DFT results

compound & space group & functional & mean atomic volume [Å³/atom] \\
\hline
tetragonal Hf$_3$Ti$_2$O$_{10}$ & I4/mmm & r²SCAN & 10.1 \\